Formula	Symmetry	Case	Method	Screened local moment along a single axis in paramagnetic frontier-band DMFT [μB]
Li2RhO3	C2/m	bands: r2scan, kelvin: 330	r2SCAN+DMFT on the frontier bands at 330 K, paramagnetic	1